Computed values

formula	symmetry	functional	result
PdYSr2O6	Fm-3m	r²SCAN	total magnetic moment per atom 0.1 Bohr magnetons per atom
Nb2TaSc3C6	C2/m	r²SCAN	ρλ product along the least favorable axis 29.6 ×10⁻¹⁶ Ω m²
Y6SnSi2Te3	C2/m	r2SCAN+rVV10	ρλ product along the least favorable axis 91.7 ×10⁻¹⁶ Ω m²
AuAsO4	C2/c	GW (G₀W₀@r2SCAN)	computed min. direct gap 4.35 eV; VBM quasiparticle weight Z 0.75; quasiparticle renormalization factor Z at the CBM 0.77; bandgap calculated with spin–orbit coupling (SOC) 4.32 eV; computed lowest direct energy gap with spin–orbit effects 4.37 eV
HfMnBa2O6	Fm-3m	r2SCAN with spin–orbit coupling	magnetic anisotropy energy density -0.029 MJ/m³; anisotropy energy E_ani -0.023 meV per magnetic atom
Pt2RhCaB	P4/mmm	r²SCAN	mean net atomic charge of Ca from Bader analysis 1.39 e; mean net atomic charge of Rh from Bader analysis -0.30 e; mean net atomic charge of Pt from Bader analysis -0.62 e; mean net atomic charge of B from Bader analysis 0.14 e
Nb2PmCs3O8	P-3m1	r²SCAN	mh* (ab plane) 6.4 m_0; mh* along c 4.2 m_0
MnPaSbO6	P-31c	HSE06	computed energy band gap 4.0 eV
GaNi3Y3	Cmcm	r²SCAN	mean net atomic charge of Y from Bader analysis 1.49 e; mean net atomic charge of Ni from Bader analysis -1.25 e; mean net atomic charge of Ga from Bader analysis -0.71 e
UFr2Se3	Cmcm	HSE06	computed min. direct gap 2.66 eV
CoNi2Ir	Pmm2	r²SCAN	Co 3d contribution to N(EF) in states per eV per Co atom 1.08; Ni 3d contribution to N(EF) in states per eV per Ni atom 1.00; Ir 5d contribution to N(EF) in states per eV per Ir atom 0.85
Al2Y5Te	I4/mcm	r²SCAN	total magnetic moment per atom 0.4 Bohr magnetons per atom
OsLa6NaI12	R-3	r2SCAN+rVV10	electron effective mass mn* (density of states) 15 m_0; electron effective density of states (Nc) at room temperature 1.5e+21 cm^-3; energy offset of the next same-spin conduction band 0.00 eV; density of states effective mass of holes 11 m_0; Nv at room temperature 9.8e+20 cm^-3; energy separation to the next valence band of the same spin 0.00 eV
Y2Cu5Zn12	R-3m	r²SCAN	hyperbolic window width 0.00 eV; average imaginary part of the interband relative permittivity (800–2500 nm) 62
CuNi6Sc12	Im-3	r²SCAN	number of 3d electrons per scandium atom in filled states 1.9; centroid of the occupied Sc 3d PDOS (EF = 0) -1.47 eV; number of 3d electrons per nickel atom in filled states 8.9; centroid of the occupied Ni 3d PDOS (EF = 0) -2.25 eV; number of 3d electrons per copper atom in filled states 9.7; centroid of the occupied Cu 3d PDOS (EF = 0) -2.85 eV
AlFe4VSi2	R-3m	r2SCAN shifted to the HSE06 gap	n(0) 4.59; high-frequency relative permittivity 21.1; real refractive index (589 nm) 6.27; zero-frequency electronic birefringence Δn(0) 0.020; birefringence Δn at 589 nm 0.040; photon energy hν at the 1 per micron onset of direct absorption 1.71 eV
BaHgSn2Cl8	P-1	r2SCAN+rVV10	average atomic basin volume of barium from Bader analysis 28.2 Å^3; average atomic basin volume of mercury from Bader analysis 23.0 Å^3; average atomic basin volume of tin from Bader analysis 25.2 Å^3; average atomic basin volume of chlorine from Bader analysis 30.7 Å^3
AlV2Sb3	P-4m2	r²SCAN	principal EFG component Vzz at the V site -4.52 ×10²¹ V/m²; EFG asymmetry parameter η at the V site 0.95; magnitude of CQ(V) 5.68 MHz; highest NQR transition frequency for V 1.10 MHz; principal EFG component Vzz at the Al site -2.21 ×10²¹ V/m²; EFG asymmetry parameter η at the Al site 0.00
Cs6OS2	P21/c	r2SCAN+rVV10	principal EFG component Vzz at the O site -0.28 ×10²¹ V/m²; EFG asymmetry parameter η at the O site 0.50; magnitude of CQ(O) 0.175 MHz; highest NQR transition frequency for O 0.050 MHz; principal EFG component Vzz at the S site 1.24 ×10²¹ V/m²; EFG asymmetry parameter η at the S site 0.64
YAu4Al8Si	I4/mmm	r²SCAN	CIELAB lightness L* 72; colour parameter a* 3; CIELAB b* (+ yellow, − blue) -2; C* (CIELAB color) 4
AlNiZr	Pnma	r²SCAN	nearest-neighbour Ni–Al distance 2.43 Å; nearest-neighbour Zr–Ni distance 2.66 Å
LiZr2(PO4)3	R-3c	r²SCAN	average atomic basin volume of lithium from Bader analysis 4.2 Å^3; average atomic basin volume of zirconium from Bader analysis 10.0 Å^3; average atomic basin volume of phosphorus from Bader analysis 2.8 Å^3; average atomic basin volume of oxygen from Bader analysis 17.3 Å^3
PdIrSbO6	P-31c	r²SCAN	number of 5p electrons per antimony atom in filled states 1.0; centroid of the occupied Sb 5p PDOS (EF = 0) -6.29 eV; number of 2p electrons per oxygen atom in filled states 4.9; centroid of the occupied O 2p PDOS (EF = 0) -4.39 eV
Y3Te4	Pbam	r2SCAN+rVV10	electronic density of states at the Fermi level N(EF) 0.26 per eV per atom